First-principles data

Formula, Space group, System, Theory, Remark, Result
planar-constrained hexagonal h-Al0.75Sc0.25N with 8.33% of the cations replaced by Y, -, "in-plane lattice fixed to that of wurtzite (0001) at -1% biaxial strain, one Al32Sc12Y4N48 special quasirandom structure", DFT-r2SCAN, the same calculation in HSE06 missed its lab check, calculated E_gap (counting any defect levels) 1.93 eV
diamond cubic Si, Fd-3m, "Nb on Si's site, charge -1, 2 unpaired electrons, no free-carrier scattering, 1e20 defects/cm³", PBEsol (partly with r²SCAN force constants) + T-matrix and Boltzmann transport, "the same calculation in r2SCAN missed its lab check on dopants that give free carriers; leaves out scattering by the defect's spin or reorientation; from a small supercell, whose images affect the defect strongly", lattice thermal conductivity at room temperature with defect scattering from the mass difference only 75.1 W/m·K; lattice thermal conductivity κL at room temperature including only the force-constant perturbation of the defect 70.6 W/m·K
gas-phase reaction SiCl(CH3)3 + cyclo[OSiH2OSiH2OSiH2OSiH2] → Si(CH3)3(OSiH2OSiH2OSiH2OSiH2Cl), -, second reactant: a molecular model of a siloxane ring of four Si; surface modeled: silica, ωB97X-D3(BJ), -, 298 K reaction entropy at 1 bar -157.7 J/(mol K); zero-point energy correction to the reaction enthalpy 2.8 kJ mol⁻¹
Be + Fe system (two neutral atoms in free space), -, "b = 0 trajectory on the lowest electronic state found, as a function of relative translational energy", scalar-relativistic MP2, "not checked against measurements; less sure, as one determinant describes the pair poorly; far from CCSD(T), as second order isn't enough", apsis of the collision at 1 eV 1.479 angstrom
"polar o-HfO2 (Pca2_1) with a cation sublattice that is 12.5% W and 6.25% vacant, the vacancies compensating the W", -, "σ = 0, Hf26W4O64 SQS (one configuration), monodomain, direction 1 = longest axis, direction 3 = +P defined from the fluorite structure", DFT-r2SCAN, "not checked against measurements; uncertain, as one strain is very soft", piezoelectric strain constant d33 -2.6 pm/V; piezoelectric strain constant d31 -14.4 pm/V; piezoelectric strain constant d32 -1.6 pm/V; piezoelectric strain constant d15 -19.6 pm/V; piezoelectric strain constant d24 7.3 pm/V
Al3Sc, Pm-3m, "free-standing (100) nanofilm (thickness 0.61 nm), 3-layer slab, Al-terminated on both sides", RPBE on rescaled r²SCAN geometries, not checked against measurements, "per-atom excess energy E_exc vs. bulk (0 K, extra atoms vs. Al metal) 0.422 eV per atom; nominal-area surface energy γ (0 K, excess atoms at the chemical potential of bulk Al metal) 1.19 J/m²"
β-AlNi, -, Zn dopant on an Al site (Zn_Al), DFT-PBEsol, not checked against measurements, isotropic elastic dipole (positive for lattice expansion) -0.5 eV
a single Al adatom on Al(111) with Zn in a quarter of its top layer, -, -, r²SCAN+rVV10, the added element's arrangement is assumed, "dTS(ad–Al), shortest, lowest-barrier hop 2.59 angstrom; adatom height at the transition state of the easiest hop, relative to the clean surface's outermost atom 2.00 angstrom; abs(μ_spin) on the adatom (Hirshfeld, easiest-hop saddle) 0.00 μB"
a 6-atom Ir cluster on Rh(111), -, unreacted with the surface, RPBE, "the same calculation in r2SCAN+rVV10 missed its lab check; a larger cell may hold a lower, longer shape", energy of the heaped or upright form less the flat-lying form 0.95 eV
cyclo[CH(SiI3)CHCHCHCH]* → Cp(ads) + SiI3* on the Si-terminated (111) surface of CoSi2, -, -, optB88-vdW//rev-vdW-DF2, the same calculation in rev-vdW-DF2 missed its lab check, activation barrier relative to the adsorbed reactant 1.05 eV; transition-state energy relative to the gas-phase reactant -0.17 eV
Si dangling bond back-bonded to three Si atoms near the interface of a Si(001)/SiO2/HfO2 stack, -, "0.6 Å into the Si from interface 4, the lower (001) face of Si against SiO2, total charge 0, reaction: Si• + H2 → Si-H + H", HISS, "one path at one site in one model; the released atom ends up bonded, not free; an end point may not be fully relaxed; the path dips below its end; the same calculation in HSE06 missed its lab check", final-state energy relative to the isolated neutral dangling bond and gas-phase H2 0.68 eV
an isolated pair of neutral Na and Bi atoms, -, lowest electronic state found, scalar-relativistic r²SCAN, -, energy spacing of the two most stable electronic configurations identified at an interatomic distance of 1.4 Å 0.17 eV; energy spacing of the two most stable electronic configurations identified at an interatomic distance of 1.5 Å 0.06 eV; energy spacing of the two most stable electronic configurations identified at an interatomic distance of 1.6 Å 0.09 eV; energy spacing of the two most stable electronic configurations identified at an interatomic distance of 1.8 Å 0.50 eV; energy spacing of the two most stable electronic configurations identified at an interatomic distance of 2 Å 0.12 eV; energy spacing of the two most stable electronic configurations identified at an interatomic distance of 2.2 Å 0.20 eV
the reaction HCOOH* → CHOH* + O* on Ru(0001) precovered with 5.9 CO per nm², -, 1.02 nm² cell, r²SCAN+rVV10//rev-vdW-DF2, the same calculation in rev-vdW-DF2 missed its lab check on clean surfaces' barriers; an adsorbed state may be short-lived, "reverse barrier height, Eb,rev, from products at infinite separation on the surface 1.52 eV"
*CFO → *CF + *O over Ir(211), -, -, harmonic transition-state theory on r²SCAN+rVV10//rev-vdW-DF2, the same calculation in rev-vdW-DF2 missed its lab check on barriers, log₁₀ of the forward rate constant kf (s⁻¹) at 200 °C -3.6; log₁₀ of the forward rate constant kf (s⁻¹) at 300 °C -0.8; log₁₀ of the forward rate constant kf (s⁻¹) at 400 °C 1.1; base-10 logarithm of the per-site reverse rate constant in s⁻¹ at 300 °C and unit coverages -1.5
surface reaction BBB* → B2* + B* on the Si-terminated MnP-type RhSi(011) surface (axes b < a < c), -, -, harmonic transition-state theory on RPBE//rev-vdW-DF2, -, log₁₀ of the forward rate constant kf (s⁻¹) at 200 °C 2.3; log₁₀ of the forward rate constant kf (s⁻¹) at 300 °C 4.1; log₁₀ of the forward rate constant kf (s⁻¹) at 400 °C 5.4; base-10 logarithm of the per-site reverse rate constant in s⁻¹ at 300 °C and unit coverages 11.3
bixbyite In2O3, Ia-3, "Mn in an interstitial position (Mn_i), in the lowest-energy configuration along its migration path", DFT-r2SCAN, not checked against measurements, "relaxation volume of the defect with charge +2, electron chemical potential at the VBM 10.6 Å3; ΔV_rel (q = +2, EF = EC) 21.4 Å3"
"AlN (wurtzite), Ca content 12.5% and Ge content 12.5% of cation sites", -, "cell and ions relaxed to zero stress, single Al36Ca6Ge6N48 SQS cell", DFT (LDA), not checked against measurements, a 3.170 angstrom; unit-cell parameter c 5.054 angstrom
F_O substitution in the TiN(001)/amorphous ZrO2/TiN(001) sandwich, -, "mixed Ti/Zr site (1 Ti, 3 Zr), 2.0 Å from the electrode's outermost plane at interface 1, 8.6×10¹³ cm⁻²", DFT-PBEsol, one site in one model; includes another atom's leaving its site; includes a wider rearrangement of the stack; the oxide holds a little charge at the Fermi level; only its sign was checked against measurements, electron barrier shift (positive for an increase in effective work function) -0.10 eV
Si–H bond scission by HF(aq) in the Si(GeH3)(SiH3)2–H cluster model of SiGe, -, "3 additional explicit water molecules, 1 M etchant, associative mechanism", ωB97M-V/SMD//B3LYP-D4, "this method missed its lab check; in ωB97M-V/SMD it lies below a neighboring minimum, so is no barrier from that side", G(TS1) − ΣG(isolated reactants) at 25 °C (Si–F bond formation and 2 H transfers) 77.4 kJ mol⁻¹
Hf(GeH3)Cl2 + Cl channel of gas-phase Hf(GeH3)Cl3 dissociation, -, -, r²SCAN-D4//ωB97X-D3(BJ), not checked against measurements, ΔE_diss(0 K) 5.45 eV
Mo⁻ + H channel of DEA to gaseous MoH, -, -, r²SCAN-D4//ωB97X-D3(BJ), not checked against measurements, thermochemical onset at 0 K 1.98 eV
P in place of one Co atom 1.9 Å below the ferromagnetic Co(0001) surface, -, -, RPBE on rescaled rev-vdW-DF2 geometries, the same calculation in rev-vdW-DF2 missed its lab check on pure metals, "E_f(P_Co) vs. PH3(g) − 3/2 H2(g) and FM solid Co -0.11 eV; seg. energy (ref. like site at depth 4.0 Å, negative favors this site) 0.19 eV"
electron-attachment-induced dissociation of gaseous WI into I⁻ and a neutral tungsten atom, -, -, B2GP-PLYP-D3(BJ)//ωB97X-D3(BJ), not checked against measurements; a ground state's spin is unsure, thermochemical onset at 0 K 0.20 eV
*CH3C(N)CH2O → *CH3C(CH2)N + *O over Cu(111), -, -, optB88-vdW//rev-vdW-DF2, the same calculation in rev-vdW-DF2 missed its lab check, activation barrier relative to the adsorbed reactant 1.10 eV